DFT results

crystal & space group & case & functional & remark & result \\
\hline
Si(CH3)4···HI precursor complex on the gas-phase protolysis pathway to SiI(CH3)3 + CH4 & - & S = 0 & ωB97X-D3(BJ) & - & entropy relative to the separated reactants at 298 K and 1 bar -71.9 J/(mol K); sum of Hirshfeld atomic charges Σq over the fragment from reactant 1 -0.02 e \\
Ni2Al3 & P-3m1 & Sc on Al's site, the lowest of the inequivalent sites, rich limits set by the pure elements or spontaneous vacancies, ignoring other compounds & RPBE on r2SCAN geometries & not checked against measurements & dissolution energy of Sc from bulk Sc (Ni-rich) -0.33 eV; dissolution energy of Sc from bulk Sc (Al-rich) 0.66 eV \\
Rh_i in amorphous Nb2O5 & - & EF at midgap & DFT-r2SCAN & not checked against measurements; a learned potential made the glass & most stable charge state 3 e \\
titanium trialuminide & I4/mmm, #139 & rhenium substituting for aluminum, lowest-energy inequivalent site & DFT-r2SCAN & - & Re Bader charge -3.66 e; μ(Re) 0 μB; relaxation volume ΔV_rel -1.1 Å3; closest Re-Al contact 2.70 Å; closest Re-Ti contact 2.77 Å \\
elementary step Mo((CH3)3CN)2Cl2* → Mo((CH3)3CN)Cl2* + (CH3)3CN* on an B-precovered (24.0 nm⁻²) Mo(110) slab & - & cell cross-section 1.75 nm^2 & harmonic transition-state theory on r2SCAN+rVV10//rev-vdW-DF2 & the same calculation in rev-vdW-DF2 missed its lab check on clean surfaces' barriers; the barrier may be far too high, as the path may not begin at the reactant's lowest pose; the search may have missed a lower arrangement of the layer; may be too fast, as any rise to the separated fragments isn't counted & log10 of the reaction probability per gas-surface collision at 300 °C 0.0 \\
bare W(110) & - & Ru atom (bonded to 6 C, and to 4 W of the surface) of intact adsorbed RuCp2, coverage 0.88 per nm² & PBEsol ΔSCF on r2SCAN+rVV10 geometries & not checked against measurements; partly dissociated, with a bond stretched by over 18%; less sure for a transition metal in a compound & core-level Ru 3d5/2 binding-energy shift (relative to Ru bonded to 10 C in gaseous RuCp2, after adding the adsorbate-free surface's work function) -1.01 eV \\
1L CuAlP2S6 (CuInP2S6 prototype) & - & undisplaced configuration, polar-phase lattice constants & r2SCAN+rVV10 & not checked against measurements & energy difference from the polar phase 169.10 meV per 10-atom cell \\
sinoite (disilicon dinitride oxide) & - & chromium substituting for silicon, spin magnetic moments of 3 and 4 μB in charge states -1 and -2, respectively & DD-r2SCAN & such values missed their lab check & E(q = -1, Req of q = -2) − E(q = -1, Req of q = -1) 1.07 eV; Huang–Rhys factor in charge state -1, starting from the geometry of charge state -2 18; 1D effective phonon energy ħΩ, charge -1, -1/-2 CCD 53 meV; E(q = -2, Req of q = -1) − E(q = -2, Req of q = -2) 1.02 eV; Huang–Rhys factor in charge state -2, starting from the geometry of charge state -1 18; 1D effective phonon energy ħΩ, charge -2, -1/-2 CCD 47 meV \\
the reaction Si3H8* → SiH3SiH2SiH2* + H* on Si-terminated tetragonal MoSi2(112) precovered with 14.5 F per nm² & - & 1.24 nm² cell & harmonic transition-state theory on RPBE//rev-vdW-DF2 & the layer has a lower arrangement that the search missed; the barrier may be far too high, as the path may not begin at the reactant's lowest pose; the surface itself rearranges; counts from the reactant's rearranged layer; the top may be too high, as its layer is in a higher form than the reactant's; may include a further rebuilding of the surface & decadic logarithm of the reactive sticking coefficient at 300 °C in the absence of blocking by the layer -27.4 \\
zinc-blende SiGe & F-43m & Hg on Si's site, an ordered alloy, charge 0, spin 1, about C3v symmetry, nucleus: Si with 4 Ge at 2.40 Å, 5.97 Å from the atom with the most spin, mean of 6 alike & DFT-HSE06 & the ground state is unsure; the isotropic part lacks core polarization & smallest-magnitude principal value of the ²⁹Si hyperfine tensor -1.68 MHz; intermediate-magnitude principal value of the ²⁹Si hyperfine tensor -1.84 MHz; ²⁹Si principal hyperfine coupling constant of largest magnitude -5.49 MHz \\
luzonite Ga3AlAs4 & P-43m & Mn on Ga's site, an ordered alloy, with the pure elements as reservoirs & r2SCAN with HSE06 band edges & not checked against measurements & formation energy ΔEf with the Fermi level at the center of the bandgap 0.46 eV; favoured charge state with the Fermi energy at the middle of the band gap -1 e \\
reaction NiCp(NO)* → Ni(NO)* + (Cp)* on Si-terminated NiSi2(111) precovered with 2.6 N(CH3)2 per nm² & - & cell cross-section 1.15 nm^2 & harmonic transition-state theory on RPBE//rev-vdW-DF2 & may be too fast, as any rise to the separated fragments isn't counted & decadic logarithm of the reactive sticking coefficient at 300 °C in the absence of blocking by the layer -14.8 \\
silica & - & Si primary knock-on atom (PKA), low-quartz structure, supercell of 180 atoms at 0 K, struck atom bound to 4 O and launched along [-0.06 -0.94 1 0.29], 48° from the vector to one of them, O at forward distance 1.1 Å and lateral offset 1.2 Å & r2SCAN molecular dynamics & this method missed its lab check in oxides & Ed (any lasting lattice damage) 34.2 eV; minimum recoil energy to create a vacancy–interstitial pair of either the recoiling atom or another atom 34.2 eV \\
reaction RuCl2(CO)3* → RuCl2(CO)2* + CO* on Ru/Si-terminated CsCl-type RuSi(110) precovered with 5.1 Cl per nm² & - & cell cross-section 0.97 nm^2 & rev-vdW-DF2 & this method missed its lab check on clean surfaces' barriers; the saddle has no imaginary mode on a rigid slab; the layer rearranges into a higher form than its reference, and a lower one may exist & saddle-point energy with respect to the gaseous reactant -1.45 eV; change in transition-state energy from the clean surface, with both energies relative to the gas 1.20 eV \\
HN(CH3)2* on Al-terminated NiAl(100) & - & - & r2SCAN+rVV10//rev-vdW-DF2 & the same calculation in rev-vdW-DF2 missed its lab check on binding energies & ΔG_ads (harmonic approximation, 200 °C, 10 Pa) -0.21 eV; ΔG_ads (harmonic approximation, 300 °C, 10 Pa) 0.05 eV; ΔG_ads (harmonic approximation, 400 °C, 10 Pa) 0.30 eV \\
diniobium nitride & P-31m, #162 & vacancy-mediated chromium diffusion, on the Nb sublattice, in a pair with one Nb vacancy & DFT-r2SCAN & not checked against measurements; activation energies built on it missed their lab check & migration barrier within the (001) plane 2.80 eV; upper limit on the migration energy for diffusion in all three dimensions 3.52 eV; maximum saddle-point energy of the dopant-moving jumps, with the lowest dopant–vacancy pair as zero 2.61 eV \\
N substituting for O near the a-HfO2/a-InGaZn4O7 interface & - & mixed Ga/In/Zn coordination (1/1/2), 1.9 Å inside a-InGaZn4O7 from interface 2 & DFT-HSE06 & one site in one model; a metastable level; includes a wider rearrangement of the stack; not converged with the cell's size; this method missed its lab check; includes rebonding & unrelaxed trap level (0 → -1, initial-state geometry) above the valence band top of amorphous InGaZn4O7 3.03 eV; Franck-Condon shift in the final state of the 0 → -1 charge transition 1.59 eV; unrelaxed trap level (-1 → 0, initial-state geometry) above the valence band top of amorphous InGaZn4O7 0.31 eV; Franck-Condon shift in the final state of the -1 → 0 charge transition 1.12 eV; ΔQ = (Σ mi ΔR_i²)^½ between charge states 0 and -1 8.0 amu^½ Å \\
PtF6 + Zn → PtF5 + ZnF reaction with all species adsorbed on Pt(111) & - & - & rev-vdW-DF2 & this method missed its lab check; a lower minimum lies just before the saddle; no saddle was found on the path; the top lies below the separated reactants or products & energy barrier of the proposed pathway from the isolated adsorbed reactants -0.28 eV \\
CH3CH2O adsorbed on Rh(111) precovered with 3.0 CH2CHCH2 per nm² & - & 1.01 nm² cell & rev-vdW-DF2 & - & Bader charge on the adsorbate (net) -0.46 e; change in surface work function after adsorption -0.10 eV; highest harmonic vibrational frequency of the adsorbate 3008 1/cm \\
wurtzite GaN & P63mc & Mn on Ga's site next to S on N's site, net spin 4 μB at charge +1 and 5 μB at charge 0, in a metastable form at charge +1 & HISS + one-dimensional multiphonon theory with HSE06 coupling & other routes probably dominate; such values missed their lab check badly, and real capture can be far faster & σn (direct multiphonon, 300 K, q = +1) 1.6e-23 cm² \\
H in a subsurface interstice of ferromagnetic Co(0001) & - & 7 H adatoms per cell (14.7 nm⁻²), the most weakly bound one moved to its preferred site between 2.15 and 4.3 Å deep while the rest remain adsorbed & rev-vdW-DF2 & - & maximum host displacement Δr_max due to all H atoms in the cell 0.08 Å; H-induced host strain energy (supercell total for all H atoms) 0.10 eV \\
Zr diffusion along the coincidence-site-lattice interface between Ir(111) and O-terminated α-quartz SiO2(0001) & - & lattices matched 13:4 by surface cells, in-plane rotation 13.9°, SiO2 lattice strained to fit by -0.4% and -0.4% & DFT-r2SCAN & this method missed its lab check; an idealized interface; metastable, as the host can rebuild around the defect; the defect probably lies lower away from the interface & energy of the Zr interstitial/interstitialcy relative to the lowest-energy Zr configuration there 0.52 eV \\
amorphous ternary oxide containing indium and gallium in a mole ratio of 2 to 1 & - & In atom (with a share of the trapped electrons; neighbours O at 2.09, 2.15, 2.21 and 2.22 Å; nearest metal Ga at 2.62 Å; 3.38 Å from the defect) at an O vacancy holding one H (charge -1; as H on metal; the missing O was bonded to 2 In and 1 Ga; nearest metals In at 1.9 Å, In at 2.0 Å, Ga at 2.8 Å, In at 3.4 Å and In at 3.4 Å) & r2SCAN ΔSCF & not checked against measurements; a learned potential made the glass; it may ionize in a larger cell; metals trap two of the electrons, and in HSE06 such forms are almost never as stable as charge +1; includes a lasting rearrangement of the glass; without the cell's charged background, about 0.2 eV higher per unit of positive charge & In 3d core-level shift (CLS) from the mean In binding energy in the pristine film -0.70 eV \\
a-InGaZnO (In:Ga:Zn = 1:4:1) & - & O atom (bonded to 2 Ga and 1 Zn; 3.70 Å from the defect) at an O vacancy holding one H (charge +1; as H on metal; the missing O was bonded to 2 Ga and 1 Zn; nearest metals Ga at 1.9 Å, Ga at 1.9 Å, Zn at 2.3 Å, Zn at 3.6 Å and Zn at 3.7 Å) & DFT-r2SCAN & such values missed their lab check; a learned potential made the glass & ¹⁷O quadrupolar coupling constant C_Q 5.61 MHz; quadrupolar asymmetry parameter ηQ 0.38 \\
Aurivillius-phase strontium bismuth tantalate & Cmc2_1, #36 & silver interstitial defect & DD-RSH-CAM & a further charge may be stable; a lower state may be missing; this method missed its lab check & highest stable charge state 3 e; lowest stable charge state 0.00 e \\
aluminum nitride & - & defect pair of hafnium substituting for aluminum and the nitrogen self-interstitial, charge +1, spin 1/2, about C1 symmetry, nucleus: Hf with 6 N at 2.02 to 2.68 Å, part of the defect, 2.05 Å from the atom with the most spin & r2SCAN on HSE06 geometries & the isotropic part lacks core polarization & ¹⁷⁷Hf Fermi contact hyperfine interaction -16.9 MHz; dipolar ¹⁷⁷Hf hyperfine coupling constant T (A∥ = a_iso + 2T) 1.74 MHz \\
isolated Ta adatom on single-layer MoSe2 & - & unreacted on the surface & rev-vdW-DF2 & the same calculation in r2SCAN+rVV10 missed its lab check; rests on an intact structure that is metastable against reacting with the surface & adsorption energy relative to the isolated gas-phase atom (positive = exothermic) 2.33 eV \\
solid Ba(thd)2(thf)4 & - & molecular solid, space group: C2/c, formula units per primitive cell: 2 & PBE0-D4//rev-vdW-DF2 & the same calculation in rev-vdW-DF2 missed its lab check on differences between like compounds & static sublimation energy without vibrational contributions 158.7 kJ/mol; molar enthalpy of sublimation at T = 298 K, taken as the electronic sublimation energy minus 2RT 153.8 kJ/mol; change in D4 dispersion energy on sublimation (static, gas minus crystal) 186.7 kJ/mol \\
N(CH3)2* dissociation to CH3NCH2* + H* over Al-precovered, Al-terminated Al3Ta(110) (17.2 adatoms/nm²) & - & cell cross-section 1.4 nm^2 & harmonic transition-state theory on rev-vdW-DF2 & this method missed its lab check on clean surfaces' barriers; the barrier may be too high, as the path starts above the reactants' lowest state; the saddle has no imaginary mode on a rigid slab & log10 of the forward rate constant in s⁻¹ at 200 °C -3.7; log10 of the forward rate constant in s⁻¹ at 300 °C -0.6; log10 of the forward rate constant in s⁻¹ at 400 °C 1.6 \\
silicon carbide & F-43m, #216 & Ta_Si at the C core of the 30° Shockley partial dislocation, Burgers vector 1/6⟨112⟩, line along ⟨110⟩, glide plane (111), core structure: glide set, with its core atoms paired along the line, one defect per 12.3 Å of line & DFT-r2SCAN & this method missed its lab check in Si & defect–dislocation interaction energy at defect charge q = +1, with attraction counted as positive 0.93 eV \\
cassiterite (tin dioxide) & - & defect pair of nitrogen substituting for oxygen and nitrogen substituting for oxygen, charge +1, spin 1/2, about C1 symmetry, nucleus: Sn with 5 O at 2.05 to 2.07 Å and 1 N at 2.23 Å, 3.24 Å from the atom with the most spin & r2SCAN on HSE06 geometries & this charge is never the stable one & Voronoi spin population of the atom 0.029 electrons \\
TaN & P-6m2 & Ir migration by the vacancy mechanism, on N's site, paired with a vacancy of N & DFT-r2SCAN & - & Bader atomic charge of iridium in the transition-state configuration -1.80 e; magnetic moment of Ir at the transition state 0 μB; relaxation volume ΔV_rel at the transition state 20.0 Å3; nearest iridium-nitrogen distance at the transition state 2.25 Å; nearest iridium-tantalum distance at the transition state 2.31 Å \\